Q: What does r²SCAN give for the (10-12) Ag3Ni2O6 surface (No. 193)?
A: The surface energy per unit area is 0.76 J m-2.

Task: estimate the HSE result for Re3HSe4 (P-1).
Answer: calculated minimum direct energy gap 1.97 eV and bandgap calculated with spin–orbit coupling (SOC) 1.75 eV

Task: estimate the r²SCAN result for NaAgCuAuS2 (No. 12).
Answer: mass density 6.42 g/cm^3, energy relative to the most stable decomposition products 22 meV/atom and atomization energy per atom 3.35 eV atom⁻¹

Task: estimate the a learned potential, on a structure that the potential relaxed and DFT didn't result for WCo2B (No. 63).
Answer: MLIP-relaxed volume (no DFT relaxation) 10.15 Å³ per atom, energy of formation ΔEf from a machine-learned interatomic potential at the geometry optimized with that potential rather than DFT -0.235 eV atom⁻¹ and energy relative to competing phases from a machine-learning potential, on a geometry optimized with the potential but not with DFT 49 meV/atom

Q: What does r2SCAN+rVV10 give for Cr2Sn2S5 (No. 62)?
A: The maximum local magnetic moment is 2.74 Bohr magnetons, the μ_0M_s is 0.00 T and the FM stabilisation energy against the most favourable competing order is -18 meV per magnetic atom.

Task: estimate the r²SCAN result for ScCrCAs (No. 186).
Answer: formation energy from the elements -0.55 eV atom⁻¹

Q: What does G₀W₀@HSE06 give for NaTlBr2F2 (R-3m)?
A: The min. Eg^dir (G0W0, HSE06 start) is 3.51 eV and the minimum direct gap minus fundamental gap (G0W0 on HSE06) is 0.00 eV.

Task: estimate the spin-polarised G₀W₀@r2SCAN+U result for FeMoO4 (No. 13) (start: r²SCAN+U).
Answer: r²SCAN+U-based G₀W₀ offset of the lowest unoccupied d level above the conduction band edge 0.00 eV